Within DFT-r2SCAN, Ti10Sn3Sb3 in P-62m, #189 is found to have a ρλ product along the least favorable axis of 58.2 ×10⁻¹⁶ Ω m² and a spin polarization of the current of -11 %. Within DFT-r2SCAN, Sc3SeS2 in Immm, #71 is found to have a mean Bader charge on scandium atoms of 1.61 e, a mean Bader charge on selenium atoms of -1.50 e and a mean Bader charge on sulfur atoms of -1.66 e. CsCdCmSe3 in Cmcm, #63 was studied in r2SCAN+rVV10, where its hull distance equals 0.0 meV per atom, its cohesive energy (E_coh) equals 3.94 eV per atom, its volumetric mass density equals 6.33 g/cm^3, its net magnetisation equals 0.00 μB per formula unit and its ΔEf with SOC equals -1.537 eV per atom. Within r2SCAN+rVV10 shifted to the HSE06 gap, Ba2HoInSe5 in Cmc21, #36 is found to have a static index of refraction (electronic only) of 2.47, an electronic dielectric constant of 6.11, an index of refraction n for 589 nm light of 2.72, a long-wavelength Δn of 0.065, a refractive-index anisotropy at 589 nm of 0.078 and a direct absorption edge (α = 1 μm⁻¹) of 2.18 eV. Zr2InSb3 in P-4m2, #115 was studied in DFT-r2SCAN, where its ratio of absorption cross-section to particle volume for a small sphere suspended in water at wavelengths of 400 to 700 nm equals 8.4 μm²/μm³ and its ratio of absorption cross-section to particle volume for a small sphere suspended in water at wavelengths of 700 to 1350 nm equals 5.9 μm²/μm³. Within DFT-r2SCAN, Ca3Mg2Zn7 in R-3m is found to have an elastic stiffness constant C11 of 97.5 GPa, an elastic stiffness constant C12 of 29.7 GPa, an elastic stiffness constant C13 of 25.5 GPa, an elastic stiffness constant C33 of 117 GPa, an elastic stiffness constant C44 of 27.6 GPa and an elastic stiffness constant C14 of 1.8 GPa. Within DFT-r2SCAN, Y8RhZn2 in C2/m, #12 is found to have a bulk modulus B of 53.0 GPa. Within DFT-r2SCAN, CoAsP in P21/c, #14 is found to have a Pugh's ductility index (B/G) of 1.29, a longitudinal sound velocity of 7.05 km/s, a S-wave velocity VS of 4.35 km/s, a mean sound speed of 4.80 km/s, a TD of 591 K and a κph,min of 1.5 W m⁻¹ K⁻¹. Within DFT-r2SCAN, the 119Sn Mössbauer effect in HfZrSnN in P-6m2, #187 is found to have a mean isomer shift δ with respect to CaSnO3 or SnO2 of 1.97 mm/s. Within DFT-r2SCAN, V3Ga in P4/mmm is found to have an Im ε_inter at ħω = 0.5 eV of 53, an Im ε_inter at ħω = 0.75 eV of 41, an Im ε_inter at ħω = 1 eV of 35, an Im ε_inter at ħω = 1.25 eV of 33, an Im ε_inter at ħω = 1.5 eV of 32 and an Im ε_inter at ħω = 2 eV of 28. Within r2SCAN+U+rVV10, Fr3CoO3 in P21/m, #11 is found to have a Co–O nearest-neighbor distance of 1.76 Å and a Fr–O nearest-neighbor distance of 2.97 Å. Within r2SCAN+rVV10, Au3Bi2Sb in Cmcm, #63 is found to have a ratio of absorption cross-section to particle volume for a small sphere suspended in water at wavelengths of 400 to 700 nm of 17 μm²/μm³ and a ratio of absorption cross-section to particle volume for a small sphere suspended in water at wavelengths of 700 to 1350 nm of 3.1 μm²/μm³. RbKMnF4 in I4mm was studied in r2SCAN+U, where its spacing between the uppermost valence band and the next one of like spin equals 0.20 eV. Within DFT-r2SCAN, Sr3Pd8Bi in R3m, #160 is found to have a nearest-neighbour spacing d(Pd–Pd) of 2.73 Å, a Pd–Bi nearest-neighbor distance of 2.92 Å and a Sr–Pd nearest-neighbor distance of 3.13 Å. Ca2YSbO6 in R-3, #148 was studied in GW (G₀W₀@r2SCAN), where its theoretical bandgap equals 6.52 eV. Within r2SCAN+rVV10, NaAgPbBr4 in Imma, #74 is found to have an E_form of -1.05 eV per atom. Within DFT-r2SCAN, CaCo2SbN in Cmcm, #63 is found to have a N 2p orbital occupancy per atom of 4.4 and a mean energy of the filled nitrogen 2p states measured from the Fermi level of -4.82 eV. Within DFT-r2SCAN, Cu8Ga2Al in C2/m, #12 is found to have an unscreened intraband plasma energy of 7.83 eV, a lowest principal unscreened plasma frequency of 7.28 eV, a lowest plasmon energy of 16.59 eV, a LSPR quality factor −ε′/ε″ (λ = 633 nm) of 1.1, a solar energy absorption of an opaque layer of 23 % and a daylight transmittance of a 10 nm film of 34 %. Within r2SCAN with spin–orbit coupling, LiBiO2 in P4/nmm, #129 is found to have a SOC-induced valence-band spin splitting of 0.00 meV, a valence-band spin-splitting coefficient α of 0.00 eV Å, a conduction-band spin splitting of 0.00 meV and a k-linear conduction-band spin-splitting coefficient of 0.00 eV Å. Within DFT-r2SCAN, BaGdO2 in R-3m, #166 is found to have a modulus of rigidity (G) of 63.6 GPa, a tensile modulus of 159 GPa, a Poisson coefficient of 0.25, a volumetric mass density of 7.81 g/cm^3, a bulk modulus B of 104 GPa and a universal anisotropy of 0.09. AuP2 in Cmmm, #65 was studied in DFT-r2SCAN, where its Fermi-level density of states g(EF) in the presence of SOC equals 0.40 per eV per atom. KOsOF4 in C2/m, #12 was studied in DFT-r2SCAN, where its F 2p orbital occupancy per atom equals 5.5 and its occupied F 2p band center relative to the valence band maximum equals -4.63 eV. Within DFT-r2SCAN, Hf2Nb2Al3 in P6/mmm, #191 is found to have a Hf 5d orbital occupancy per atom of 3.0, a mean energy of the filled hafnium 5d states measured from the Fermi level of -1.96 eV, a Nb 4d orbital occupancy per atom of 4.3, a mean energy of the filled niobium 4d states measured from the Fermi level of -2.16 eV, an Al 3p orbital occupancy per atom of 2.3 and a mean energy of the filled aluminum 3p states measured from the Fermi level of -3.47 eV. Within r2SCAN shifted to the HSE06 gap, BaSb2B2O7 in R32, #155 is found to have a direct absorption edge (α = 1 μm⁻¹) of 4.14 eV, a theoretical absorption onset energy minus bandgap of 0.56 eV, a direct absorption edge (α = 10 μm⁻¹) of 4.20 eV, an α_dir(589 nm) of 0.00 per μm and a photovoltaic efficiency limit of a 0.5 μm film from direct optical transitions of 0.0 %. Within DFT-r2SCAN, Sc3Zr2Ni2 in C2/m, #12 is found to have a Zr–Ni nearest-neighbor distance of 2.62 Å and a Sc–Ni nearest-neighbor distance of 2.63 Å. Rb2KNpCl6 in P21/c was studied in r2SCAN+rVV10, where its E_form equals -2.39 eV per atom. C26H34Br4Ru2 in P-1 was studied in r2SCAN+rVV10, where its average QTAIM atomic volume of Ru equals 14.8 Å3, its average QTAIM atomic volume of C equals 9.8 Å3, its average QTAIM atomic volume of H equals 6.7 Å3 and its average QTAIM atomic volume of Br equals 36.3 Å3. TiSe in P-6m2, #187 was studied in DFT-r2SCAN, where its zz component of the Ti electric-field-gradient tensor in its principal axis system equals 0.56 ×10²¹ V/m², its asymmetry parameter η of the Ti EFG tensor equals 0.00, its unsigned quadrupole coupling constant (QCC) of Ti equals 3.34 MHz, its highest Ti NQR frequency equals 0.717 MHz, its zz component of the Se electric-field-gradient tensor in its principal axis system equals 1.53 ×10²¹ V/m² and its asymmetry parameter η of the Se EFG tensor equals 0.00. Within DFT-r2SCAN, orthorhombic SrSnO3 in Pnma is found to have a conduction-band effective mass of 0.37 mₑ. C5H6N2O4 in C2/c, #15 was studied in r2SCAN+rVV10, where its mean Bader charge on carbon atoms equals 0.08 e, its mean Bader charge on hydrogen atoms equals 0.13 e, its mean Bader charge on oxygen atoms equals -0.49 e and its mean Bader charge on nitrogen atoms equals 0.41 e. Within DFT-r2SCAN, CrMnFe2N in P4/mmm, #123 is found to have a ρλ product along the least favorable axis of 12.6 ×10⁻¹⁶ Ω m² and a spin polarization of the current of 17 %. Within DFT-r2SCAN, NbO2F in P212121, #19 is found to have an average QTAIM atomic volume of Nb of 9.2 Å3, an average QTAIM atomic volume of O of 14.5 Å3 and an average QTAIM atomic volume of F of 13.4 Å3.